Computed values

| Formula | Symmetry | Case | Functional | Remark | Result |
|---|---|---|---|---|---|
| Cr3N7Ti2Zr2 | R3m | sulfur substituting for nitrogen (site 4 of 7), 14.3% S | r²SCAN | - | density of electronic states g(E) within roughly 0.4 eV on either side of the Fermi level 0.351 states/eV per atom; spin polarisation in the vicinity of the Fermi level 2.07 %; net spin magnetization integrated over the cell 7.41 μ_B; largest single-site spin moment (m_max) 2.562 μ_B |
| La2Te5 | Cmcm | - | HSE06+D3(BJ) | - | density of electronic states g(E) within roughly 0.4 eV on either side of the Fermi level 0.187 states/eV per atom |
| Cu6MgO8 | Fm-3m | - | mBEEF | - | density of electronic states g(E) within roughly 0.4 eV on either side of the Fermi level 0.443 states/eV per atom |
| Ga3La2Pt4Si | C222 | neutral platinum vacancy (site 3 of 3), 30-atom cell | HSE06 | - | density of electronic states g(E) within roughly 0.4 eV on either side of the Fermi level 0.431 states/eV per atom |
| Ba3Hf2InO9 | P-3m1 | strontium substituting for barium (site 1 of 2), 1 in 6 | PBEsol | - | density of electronic states g(E) within roughly 0.4 eV on either side of the Fermi level 0.754 states/eV per atom |
| ScCu4Al | F-43m | Ga substituting for Al, 1 in 4 | HSE03 | - | density of electronic states g(E) within roughly 0.4 eV on either side of the Fermi level 0.227 states/eV per atom |
| PtPu2 | Pnma | - | PBEsol+SOC | - | density of electronic states g(E) within roughly 0.4 eV on either side of the Fermi level 3.114 states/eV per atom; largest single-site spin moment (m_max) 4.956 μ_B; maximum on-site orbital magnetic moment (absolute value) 2.429 μ_B |
| WAs2 | C2/m | - | HSE06 | - | density of electronic states g(E) within roughly 0.4 eV on either side of the Fermi level 0.292 states/eV per atom |
| MnSb5Zr10 | C2 | neutral zirconium vacancy (15-fold site), 32-atom cell | PBEsol | - | density of electronic states g(E) within roughly 0.4 eV on either side of the Fermi level 0.888 states/eV per atom; spin polarisation in the vicinity of the Fermi level 1.80 %; net spin magnetization integrated over the cell 2.43 μ_B; largest single-site spin moment (m_max) 2.284 μ_B |
| RuCoPbO6 | P312 | - | r²SCAN-L | - | density of electronic states g(E) within roughly 0.4 eV on either side of the Fermi level 0.466 states/eV per atom; spin polarisation in the vicinity of the Fermi level 37.05 %; largest single-site spin moment (m_max) 0.920 μ_B |
| CuNbSe2 | P63mc | neutral hydrogen in an interstitial position, 32-atom cell | optB88-vdW | - | density of electronic states g(E) within roughly 0.4 eV on either side of the Fermi level 0.266 states/eV per atom |
| Bi2Cu2O4Te2Y | I4/mmm | neutral antisite copper on the tellurium sublattice, 33-atom cell | r²SCAN+D3(BJ) | - | density of electronic states g(E) within roughly 0.4 eV on either side of the Fermi level 0.164 states/eV per atom |
| Co2Fe3Ni4Pt3 | Pm | copper substituting for nickel (next to 4 Fe, 5 Ni and 3 Pt), 1 in 8 | HSE06 | - | density of electronic states g(E) within roughly 0.4 eV on either side of the Fermi level 0.273 states/eV per atom; spin polarisation in the vicinity of the Fermi level -29.05 %; net spin magnetization integrated over the cell 35.76 μ_B; largest single-site spin moment (m_max) 3.524 μ_B |
| Au3BiMg4 | R-3m | - | OFR2 | - | density of electronic states g(E) within roughly 0.4 eV on either side of the Fermi level 0.293 states/eV per atom |
| B2 uranium arsenide | - | neutral arsenic vacancy, 32-atom cell | PBEsol | - | density of electronic states g(E) within roughly 0.4 eV on either side of the Fermi level 2.357 states/eV per atom; spin polarisation in the vicinity of the Fermi level 75.41 %; net spin magnetization integrated over the cell 44.55 μ_B; largest single-site spin moment (m_max) 2.261 μ_B |
| AsTi2 | Pnma | tin substituting for arsenic, 1 in 8 | r²SCAN+SOC | - | density of electronic states g(E) within roughly 0.4 eV on either side of the Fermi level 0.824 states/eV per atom |
| MoN6Nb5 | P-31m | - | PBEsol | - | density of electronic states g(E) within roughly 0.4 eV on either side of the Fermi level 0.336 states/eV per atom; modulus of rigidity (Hill average) 208.4 GPa; modulus of elasticity (Hill average) 519.0 GPa; ω_max(Γ) of the simulation cell 589.7 1/cm; energy of mixing ΔE_mix (reference states: MoN and NbN, both in space group P63/mmc) -12.41 meV per atom; isotropic Poisson ratio (VRH) 0.245 |
| Pd2SiY | P63/mmc | - | r²SCAN | - | density of electronic states g(E) within roughly 0.4 eV on either side of the Fermi level 0.474 states/eV per atom |
| CSi7Sn8 | P1 | neutral silicon vacancy (site 3 of 7), 32-atom cell | r²SCAN | - | density of electronic states g(E) within roughly 0.4 eV on either side of the Fermi level 0.182 states/eV per atom |
| Sn2Zn | Fm-3m | - | LDA | doubtful | density of electronic states g(E) within roughly 0.4 eV on either side of the Fermi level 0.318 states/eV per atom |
| AgBa2In4Zn3 | P-4m2 | neutral hydrogen in an interstitial position, 30-atom cell | r²SCAN+D4 | - | density of electronic states g(E) within roughly 0.4 eV on either side of the Fermi level 0.458 states/eV per atom |
| Nb3V2W3 | Cmmm | - | r²SCAN+SOC | - | density of electronic states g(E) within roughly 0.4 eV on either side of the Fermi level 1.043 states/eV per atom; energy of mixing ΔE_mix (reference states: V5W3 and Nb5W3, both in space group Cmmm) 28.95 meV per atom |
| ReSiTa | P31m | - | HSE06 | - | density of electronic states g(E) within roughly 0.4 eV on either side of the Fermi level 0.458 states/eV per atom |
| HfTi3Al2 | P-3m1 | Zr substituting for Ti (14-fold site), 11.1% Zr | PBEsol | - | density of electronic states g(E) within roughly 0.4 eV on either side of the Fermi level 0.974 states/eV per atom |
| Ti6Rh7Al16 | Fm-3m | neutral Al vacancy (9-fold site), 29-atom cell | optB88-vdW | - | density of electronic states g(E) within roughly 0.4 eV on either side of the Fermi level 0.650 states/eV per atom |
| GaGeTa2V2 | C2/m | - | HSE06 | - | density of electronic states g(E) within roughly 0.4 eV on either side of the Fermi level 0.436 states/eV per atom; energy of mixing ΔE_mix (reference states: TaVGa and TaVGe, both in space group Imma) -23.49 meV per atom |
| Pd2Pt5Y | Pbam | copper substituting for palladium, 1 in 8 | PBEsol | - | density of electronic states g(E) within roughly 0.4 eV on either side of the Fermi level 0.983 states/eV per atom |
| CdPb2S2Se | I4/mmm | bismuth substituting for lead, 1 in 10 | LDA | - | density of electronic states g(E) within roughly 0.4 eV on either side of the Fermi level 0.154 states/eV per atom |
| Mo2Si5Ti4 | C2/c | antimony substituting for silicon (next to 4 Mo, 3 Si and 3 Ti), 1 in 20 | TM | - | density of electronic states g(E) within roughly 0.4 eV on either side of the Fermi level 0.513 states/eV per atom |
| Sc3HfSn2C2 | P3m1 | neutral Sc-on-Hf antisite, 32-atom cell | r²SCAN+SOC | - | density of electronic states g(E) within roughly 0.4 eV on either side of the Fermi level 0.332 states/eV per atom |
| Ba3O9Ru2Zr | P63/mmc | - | LAK | - | density of electronic states g(E) within roughly 0.4 eV on either side of the Fermi level 0.453 states/eV per atom |
| Ag2CuO | C2/m | - | HSE06 | - | density of electronic states g(E) within roughly 0.4 eV on either side of the Fermi level 0.115 states/eV per atom; energy of mixing ΔE_mix (reference states: Ag3O and Cu3O, both in space group P-31m) 10.24 meV per atom |